Computed values

At the SevenNet-l3i5 (machine-learned potential) level, Cd2SiGeP2As2 (P1) shows a CdSiPAs–CdGePAs mixing energy (Cc endmembers as reference) of -4.185 meV/atom.